DFT results

PBEsol gives Al2SnTe4 (R-3m, #166) a theoretical density of 4.98 g/cm³. r2SCAN predicts that InS2Sc (R-3m, #166) has a formation energy per atom of -1.50 eV per atom.